Calculated properties

| formula | space group | functional | ΔE_f [eV atom⁻¹] |
|---|---|---|---|
| AlBBaO₄ | P2₁/c | DFT-r2SCAN | -3.08 |